DFT results

HSE predicts that a Ca2PO3N(001) slab (space group #62) (terminated by Ca over 2 O, from the bulk band edges) has an ionization potential of 4.40 eV.
HSE gives a rhombohedral B4C(0001) slab (terminated by 3 B over C, from the bulk band edges) an ionization potential of 5.89 eV.
r²SCAN predicts that the (01-11) surface of CaCu2F9 (space group P321) (ending in F over F and F, from the bulk band edges) (remark: The work function lies outside the usual range, so it may be wrong; The electron affinity lies outside the usual range, so it may be wrong) has an ionization potential of 9.44 eV.
r²SCAN predicts that an Al2BaO4(001) slab (space group #19) (terminated by Ba2O2 over Al2O3, from the bulk band edges) has an ionization potential of 5.06 eV.
HSE predicts that a MnBa2B6O12(0001) slab (space group #148) (terminated by Ba over B3O6, from the bulk band edges) has an ionization potential of 4.64 eV.
r²SCAN+rVV10 predicts that a C7H6AgF3N4O3S(101) slab (space group #4) (terminated by H over F (out of CNHF), CNH (out of CNHF) and 2 C, from the bulk band edges) has an ionization potential of 5.75 eV.
HSE gives a WSn2O5(010) slab (space group #14) (terminated by O over Sn, from the bulk band edges) an ionization potential of 6.49 eV.
HSE gives an ordered Sn0.5Ge0.5Te(0001) slab (space group #166) (terminated by a half layer of Ge over Te, from the bulk band edges) an ionization potential of 4.25 eV.